Computed values

LaPtGe (R32) | DFT (r2SCAN) | enthalpy of formation -1.2 eV per atom
ZnFeO₂ (P-4m2) | r2SCAN+U | magnetic moment 0.0 Bohr magnetons per atom